First-principles data

| Formula | Symmetry | System | Method | Remark | Result |
|---|---|---|---|---|---|
| Ti2V2W2Zn | P4/mmm | - | DFT-r2SCAN | - | crystal density 9.96 g/cm^3; cohesive energy 5.23 eV per atom; electronic density of states at the Fermi level N(EF) 1.034 per eV per atom |
| orthorhombic RbNaAl2(CN2)4 | #18 | - | r2SCANh | - | atomic volume 12.0 A^3/atom |
| (114)-oriented tetragonal Mg2CuAgSb2 surface | #120 | - | r2SCAN+rVV10 | perhaps lowered by a distortion | surface energy σ 0.81 J/m² |
| (10-14)-oriented rhombohedral CaAl3 surface | #166 | - | DFT-r2SCAN | - | E_vac − EF 3.11 eV |
| KCu3O2 | P-3m1 | (10-10) surface | r2SCAN+rVV10 | - | surface energy σ 0.51 J/m² |
| Ni2(TeO3)F2 | Pnma | - | r2SCAN+U | - | ΔEf -1.65 eV per atom |
| In2AlAsSe3 | P2221 | - | r2SCAN+rVV10 | - | total magnetic moment per atom 0.00 Bohr magnetons per atom |
| (100)-oriented orthorhombic Cs2RbKHf2Mo2N8 surface | #29 | - | DFT-r2SCAN | - | surface energy σ 1.28 J/m² |
| monoclinic AuS (gold monosulfide) | #14 | - | r2SCAN+rVV10 | - | total magnetic moment per atom 0.00 Bohr magnetons per atom |
| Na4Ca4Mn8Sn3Sb5 | P4mm | - | DFT-r2SCAN | - | atomic volume 24.7 A^3/atom |
| trigonal NaTiWCo2As3 | #156 | - | DFT-HSE06 | - | computed band gap 1.01 eV |
| BSb3N | P321 | wavelength: 633, thickness: 10 | DFT-r2SCAN | - | ⟨σ_abs⟩/V over the 400–700 nm band for a small sphere in H₂O 13.5 μm² per μm³; ⟨σ_abs⟩/V over the 700–1350 nm band for a small sphere in H₂O 3.1 μm² per μm³; average interband ε2 from 800 to 2500 nm 73.0 |
| cubic AcAs | #225 | - | HSEsol | - | ΔEf -1.71 eV per atom |
| Si4C3 | I213 | - | r2SCANh | without LO-TO splitting | highest-frequency Γ mode without LO–TO splitting 876 cm⁻¹ |
| orthorhombic K2CdSiTe2Se2 | #42 | - | r2SCANh | - | computed smallest direct gap 2.51 eV; computed Eg (with SOC) 2.39 eV; crystal density 4.26 g/cm^3; energy above the lowest-energy combination of other phases 31 meV per atom |
| orthorhombic ScSbO4 | #65 | temperature: 300 | Boltzmann equation in r2SCAN | - | κl,avg (300 K, phonon BTE, r2SCAN) 34.43 W/(m K); lattice thermal conductivity along the least conductive direction at 300 K (BTE, r2SCAN) 20.12 W/(m K); κL anisotropy (max/min) at 300 K from the r²SCAN phonon BTE 2.61; mean phonon Γ/ω at 300 K (r2SCAN BTE) 0.94 %; coherence fraction κC/(κP + κC) at 300 K from r2SCAN BTE calculations 0.77 % |
| PbFCl-type CaBrF | P4/nmm | gap: HSE06, wavelength: 589, thickness: 500 | r2SCAN with independent particles and HSE06's gap, at 589 nm | - | refractive index n at 589 nm (below the direct band gap) 1.79; birefringence Δn at 589 nm for a photon energy below the direct gap 0.065 |
| monoclinic Li8ZrW6N12 | #12 | - | Boltzmann equation in r2SCAN | without scattering by electrons | ratio of the largest to the smallest principal lattice thermal conductivity at 300 K calculated with r2SCAN 9.3; minimum over directions of the r2SCAN lattice thermal conductivity (LTC) at 300 K 5.51 W/(m K); κl,avg (300 K, phonon BTE, r2SCAN) 29.22 W/(m K) |
| tetragonal SrLaTiO4 | #107 | - | SCAN | - | ΔEf -3.40 eV per atom |
| hexagonal PbLaY3Ge3O13 | #173 | - | DFT-r2SCAN | - | atomic volume 13.6 A^3/atom |
| RhIrS3 | R-3 | temperature: 600, carriers: electrons, doping: 19 | phonons at Γ and the response to a field (r2SCAN+rVV10) | - | AMSET input static dielectric constant ε0 19.4; effective polar-optical-phonon (POP) energy 38 meV |
| rhombohedral Mg2Al2C2S | #166 | wavelength: 300, thickness: 2000, diameter: 50, bias: 3, gap: HSE06, bands: semilocal | a photodiode's simulation (drift-diffusion, with HSE06's gap and AMSET on r2SCAN's bands) | - | photodiode f_3dB 9.39 GHz; photodiode quantum efficiency (QE) at 300 nm 100 %; product of 3 dB bandwidth and QE 9.38 GHz; saturation photocurrent per unit area 872.1 A/cm² |
| RbBiO2 | Pbcm | - | r2SCAN+rVV10 | - | B0 19 GPa |
| CoIrAl6 | P-6m2 | - | DFT-r2SCAN | - | B0 152 GPa |